## luzonite-type In₀.₂₅Ga₀.₇₅As, neutral indium vacancy defect, 32-atom cell, from the pure elements
r2SCAN results
energy of formation: 3.62 eV

## trigonal ZrTa₂C₃ (space group P-3m1), neutral hydrogen interstitial defect, 24-atom cell, from the pure elements
PBEsol results
energy of formation: 1.39 eV

## WMoS4 (space group P-6m2), neutral Mo vacancy, 24-atom cell, from the pure elements
rVV10 results
remark: doubtful: it includes the strain energy of another functional's geometry
energy of formation: 6.09 eV

## monoclinic GaVTe₄ (space group P2/m), neutral antisite gallium on the tellurium sublattice (next to 1 Ga and 2 V), 24-atom cell, from the pure elements
PBE+D3(BJ) results
energy of formation: 0.92 eV

## tetragonal Sc₆GaAlC₂ (space group P4/mmm), neutral scandium vacancy defect (site 1 of 3), 30-atom cell, from the pure elements
PBEsol results
energy of formation: 4.58 eV

## tetragonal PdGa₅ (space group I4/mcm), neutral nitrogen interstitial defect, 24-atom cell, Pd-rich
PET-OMAD-S (machine-learned potential) results
energy of formation: 0.45 eV

## rhombohedral KRb₂Au₃Sb₂ (space group R-3m), neutral rubidium vacancy defect, 32-atom cell, from the pure elements
PBE+D3(BJ) results
remark: doubtful: it includes the strain energy of another functional's geometry
energy of formation: 2.60 eV

## trigonal Al₃As₂Sb (space group P3m1), neutral aluminum self-interstitial, 48-atom cell, from the pure elements
LDA results
remark: doubtful: it includes the strain energy of another functional's geometry
energy of formation: 2.10 eV

## ScTaB4 (space group Pmmm), neutral Sc vacancy, under -1.5% of biaxial strain in the (001) plane ({10-10} on the underlying hexagonal axes), 24-atom cell, from the pure elements
MACE-MPA-0 (machine-learned potential) results
energy of formation: 4.18 eV

## BaB2S4 (space group Cc), neutral B vacancy (3-fold site), 28-atom cell, from the pure elements
PBE results
remark: doubtful: it includes the strain energy of another functional's geometry
energy of formation: 2.70 eV

## monoclinic ordered Al₁.₅Ga₀.₅O₃ (space group Cm), neutral aluminum vacancy defect (site 2 of 3), 30-atom cell, from the pure elements
r2SCAN results
energy of formation: 12.73 eV

## rhombohedral Sb (space group R-3m), neutral H interstitial, 32-atom cell, from the pure elements
vdW-DF-C09 results
remark: doubtful: it includes the strain energy of another functional's geometry
energy of formation: 0.99 eV

## cubic ordered Al₀.₇₅In₀.₂₅N (space group Pm-3m), neutral oxygen interstitial defect, 32-atom cell, from the pure elements
PBE+D3(BJ) results
remark: doubtful: it includes the strain energy of another functional's geometry
energy of formation: 0.04 eV

## orthorhombic NbWV₂O₈ (space group Cmm2), neutral vanadium vacancy defect (site 1 of 2), 24-atom cell, from the pure elements
PBEsol results
remark: doubtful
energy of formation: 3.17 eV

## trigonal Al₆PAs₅ (space group P3m1), neutral antisite phosphorus on the arsenic sublattice (site 4 of 5), 36-atom cell, from the pure elements
LDA results
energy of formation: -0.26 eV

## trigonal MoWS₃Se (space group P3m1), neutral sulfur vacancy defect (site 4 of 6), 36-atom cell, from the pure elements
PET-OMat-S+D3(BJ) (machine-learned potential) results
energy of formation: 3.54 eV

## orthorhombic YSc₆InN₈ (space group Cmmm), neutral nitrogen vacancy defect (next to 2 In and 4 Sc), 32-atom cell, from the pure elements
r2SCAN results
remark: doubtful: it includes the strain energy of another functional's geometry
energy of formation: 2.86 eV

## orthorhombic ordered InSe₀.₅S₀.₅ (space group Pmn2₁), neutral antisite selenium on the indium sublattice (next to 1 In and 3 S), 32-atom cell, from the pure elements
WC results
remark: doubtful: it includes the strain energy of another functional's geometry
energy of formation: 2.30 eV

## 4H-Ge, neutral monovacancy (site 2 of 2), 32-atom cell, from the pure elements
MS2 results
remark: doubtful: it includes the strain energy of another functional's geometry
energy of formation: 2.78 eV

## orthorhombic Au₃Ag₃Sn₂ (space group Amm2), neutral gold vacancy defect (site 1 of 2), 32-atom cell, from the pure elements
PET-OMAD-S (machine-learned potential) results
energy of formation: 0.34 eV

## HfZrGeSnO8 (space group I-4), neutral H interstitial, 24-atom cell, from the pure elements
r2SCAN results
remark: doubtful: it includes the strain energy of another functional's geometry
energy of formation: 2.95 eV

## tetragonal ZrO₂ (space group P4₂/nmc), neutral zirconium vacancy defect, 24-atom cell, Zr-rich
PET-OMat-S+D3(BJ) (machine-learned potential) results
energy of formation: 16.65 eV

## δ-WN (space group P-6m2), neutral tungsten vacancy defect, 36-atom cell, W-rich
PET-OMat-S (machine-learned potential) results
energy of formation: -2.21 eV

## Ga2Al3As4Sb (space group Cm), neutral As vacancy (site 1 of 4), 30-atom cell, from the pure elements
PBEsol results
remark: doubtful: it includes the strain energy of another functional's geometry
energy of formation: 3.19 eV

## Zn2Al5 (space group C2/m), neutral Al vacancy (next to 10 Al and 2 Zn), 35-atom cell, Zn-rich
LDA results
remark: doubtful: it includes the strain energy of another functional's geometry
energy of formation: 0.71 eV

## monoclinic SnGe₂Si₃N₈ (space group Pm), neutral germanium vacancy defect (site 2 of 2), 28-atom cell, from the pure elements
PBEsol results
remark: doubtful: it includes the strain energy of another functional's geometry
energy of formation: 8.44 eV

## rhombohedral InS (space group R3m), neutral indium vacancy defect (site 1 of 2), 28-atom cell, S-rich
PET-OMat-S+D3(BJ) (machine-learned potential) results
energy of formation: 1.22 eV

## tetragonal PtNiSi₂ (space group P4mm), neutral antisite nickel on the platinum sublattice, 32-atom cell, from the pure elements
PBE results
remark: doubtful: it includes the strain energy of another functional's geometry
energy of formation: -0.02 eV

## orthorhombic ordered Ge₀.₇₅Si₀.₂₅O₂ (space group Immm), neutral oxygen vacancy defect (site 2 of 3), 36-atom cell, from the pure elements
r2SCAN results
energy of formation: 5.07 eV

## BaNi2P4 (space group I4/mmm), neutral Ba vacancy, 28-atom cell, from the pure elements
PBEsol results
energy of formation: 3.92 eV

## Mg2SnGeO6 (space group R3), neutral Mg vacancy (site 1 of 2), 40-atom cell, from the pure elements
r2SCAN results
remark: doubtful: it includes the strain energy of another functional's geometry
energy of formation: 9.48 eV

## Ba2ZrNbO6 (space group Fm-3m), neutral Zr-on-Ba antisite, 30-atom cell, from the pure elements
PBE results
energy of formation: 3.61 eV